{"compound": "Cs2SCl4Br2", "space_group": "I4/mmm", "method": "GGA-PBEsol", "Debye temperature from elastic wave velocities [K]": 144.0}
{"compound": "AlB2-type TaB2", "space_group": "P6/mmm", "method": "GGA-PBEsol", "Debye temperature from elastic wave velocities [K]": 658.0, "experiment": "Debye temperature 452 K (calorimetric, low temperature, acoustic modes only convention, low-temperature heat capacity)"}
{"compound": "ZrTi2SnS8", "space_group": "C2/m, monoclinic", "method": "GFN1-xTB (tight binding)", "Debye temperature from elastic wave velocities [K]": 274.4}
{"compound": "SrZnSi", "space_group": "P-6m2, hexagonal", "method": "r²SCAN", "Debye temperature from elastic wave velocities [K]": 359.9}
{"compound": "NaScTe2", "space_group": "R-3m", "method": "r²SCAN", "Debye temperature from elastic wave velocities [K]": 236.7}
{"compound": "SrTiV2O8", "space_group": "C2/m, monoclinic", "method": "PET-MAD-S 1.6+D3(BJ) (machine-learned potential)", "Debye temperature from elastic wave velocities [K]": 439.2}
{"compound": "hcp Cu", "space_group": "P63/mmc, hexagonal", "method": "EAM (force field)", "Debye temperature from elastic wave velocities [K]": 329.1, "experiment": "Cu (phase not stated): Debye temperature 315 K (14 to 773 K, calorimetric, heat capacity Debye fit)"}
{"compound": "Ga5Al3N6As2", "space_group": "Cm, monoclinic", "method": "PET-OMat-S (machine-learned potential)", "Debye temperature from elastic wave velocities [K]": 504.0}
{"compound": "Ta5Al", "space_group": "C2/m, monoclinic", "method": "r²SCAN", "Debye temperature from elastic wave velocities [K]": 267.5}
{"compound": "Pd5Bi", "space_group": "Cmme, orthorhombic", "method": "r²SCAN", "Debye temperature from elastic wave velocities [K]": 223.8}
{"compound": "GdAgOS", "space_group": "P4/nmm", "method": "GGA-PBEsol", "Debye temperature from elastic wave velocities [K]": 293.0}
{"compound": "MoCu2Al", "space_group": "P4/mmm", "method": "GGA-PBEsol", "Debye temperature from elastic wave velocities [K]": 455.9}
{"compound": "CdFeIr2", "space_group": "Fm-3m", "method": "GGA-PBEsol", "Debye temperature from elastic wave velocities [K]": 276.7}
{"compound": "Ta5Mo3N8", "space_group": "Amm2", "method": "r²SCAN", "Debye temperature from elastic wave velocities [K]": 584.7}
{"compound": "Ir3PtPd3Al", "space_group": "C2/c", "method": "GGA-PBEsol", "Debye temperature from elastic wave velocities [K]": 356.7}
{"compound": "Heusler FeCo2Ga", "method": "HSE", "Debye temperature from elastic wave velocities [K]": 400.4}
{"compound": "CaNb2O6", "space_group": "C2/m, monoclinic", "method": "r²SCAN", "Debye temperature from elastic wave velocities [K]": 482.1}
{"compound": "YNiAlGa", "space_group": "Cmc21, orthorhombic", "method": "r²SCAN", "Debye temperature from elastic wave velocities [K]": 407.7}
{"compound": "Mg2SnGeP4", "space_group": "I-4, tetragonal", "method": "r²SCAN", "Debye temperature from elastic wave velocities [K]": 368.8}
{"compound": "HfRh", "space_group": "P4/mmm, tetragonal", "system": "keeping the TaRh lattice", "method": "r²SCAN", "Debye temperature from elastic wave velocities [K]": 247.8, "experiment": "unstrained HfRh (phase not stated): Debye temperature 270 K (calorimetric, annealed 3 h at 1600 °C, low-temperature specific heat)"}
{"compound": "In3Al2P4As", "space_group": "Imm2, orthorhombic", "method": "PET-OMat-S (machine-learned potential)", "Debye temperature from elastic wave velocities [K]": 337.2}
{"compound": "Ti3SiC", "space_group": "Cmcm, orthorhombic", "method": "HSE", "Debye temperature from elastic wave velocities [K]": 719.9}
{"compound": "YCuAlGa", "space_group": "Cmc21", "method": "GGA-PBEsol", "Debye temperature from elastic wave velocities [K]": 390.5}
{"compound": "AgAlS2", "space_group": "P42/m, tetragonal", "method": "WC", "remark": "doubtful: it relaxed to a cell whose proportions differ from the given one's by over 8%", "Debye temperature from elastic wave velocities [K]": 158.9}
{"compound": "Zn4SeSTe2", "space_group": "Aem2, orthorhombic", "method": "GGA-PBEsol", "Debye temperature from elastic wave velocities [K]": 259.2}
{"compound": "TiO2-II", "method": "GFN1-xTB (tight binding)", "Debye temperature from elastic wave velocities [K]": 664.7, "experiment": "TiO2 (phase not stated): Debye temperature 760 K (limit as T approaches 0 K)"}
{"compound": "Sr2PdAl", "space_group": "R3m, rhombohedral", "method": "r²SCAN", "Debye temperature from elastic wave velocities [K]": 139.2}
{"compound": "In8AlGaP6As4", "space_group": "C2, monoclinic", "method": "PET-OMAD-S (machine-learned potential)", "Debye temperature from elastic wave velocities [K]": 279.6}
{"compound": "La2S2HF", "space_group": "P-6m2, hexagonal", "system": "keeping the La2Se2HF lattice", "method": "GGA-PBEsol", "Debye temperature from elastic wave velocities [K]": 336.9}
{"compound": "Sc2Cu2Al2InSn", "space_group": "Cmmm, orthorhombic", "method": "GGA-PBEsol", "Debye temperature from elastic wave velocities [K]": 396.8}
{"compound": "IrNiZn6", "space_group": "Pmm2", "method": "GGA-PBEsol", "Debye temperature from elastic wave velocities [K]": 319.5}
{"compound": "Pd2Sn", "space_group": "Cmc21, orthorhombic", "method": "GGA-PBEsol", "Debye temperature from elastic wave velocities [K]": 250.4}